DFT results

DFT-LDA run on In₄AlP₅ in Cm, no. 8, neutral P-site vacancy (V_P) (site 3 of 5), relative to the pure elements, supercell of 30 atoms (remark: doubtful: it includes the strain energy of another functional's geometry) finished: formation energy = 2.65 eV
DFT-LDA run on Li₆VCl₈ in Fm-3m, no. 225, neutral Li-site vacancy (v_Li), relative to the pure elements, supercell of 30 atoms finished: formation energy = 2.06 eV
PET-OMAD-S+D3(BJ) (machine-learned potential) run on BiSbSeTe2 in P1, neutral Te vacancy (next to 3 Bi and 3 Sb), 30-atom cell, from the pure elements finished: formation energy = 1.58 eV
PET-OMAD-S (machine-learned potential) run on LaYPd5Zn5 in P3m1, neutral Zn-on-Pd antisite (next to 3 La, 3 Pd and 6 Zn), 36-atom cell, from the pure elements finished: formation energy = 0.66 eV
MACE-MPA-0 (machine-learned potential) run on ScAl2N3 in P63mc, neutral N vacancy (next to 4 Al), 48-atom cell, from the pure elements finished: formation energy = 4.95 eV
PBE+D3 run on Zn₅S₃Se₂ in Cm, no. 8, neutral Se-on-S antisite defect (Se_S) (site 2 of 3), relative to the pure elements, supercell of 30 atoms (remark: doubtful: it includes the strain energy of another functional's geometry) finished: formation energy = 0.41 eV
r²SCAN run on ZrGeTe4 in Cmc21, neutral Te vacancy (site 1 of 4), 36-atom cell, from the pure elements finished: formation energy = 0.61 eV
GGA-PBEsol run on W₂Mo₃S₃Se₇ in Cm, no. 8, neutral W-site vacancy (V_W) (next to 3 S and 3 Se), relative to the pure elements, supercell of 30 atoms (remark: doubtful: it includes the strain energy of another functional's geometry) finished: formation energy = 5.73 eV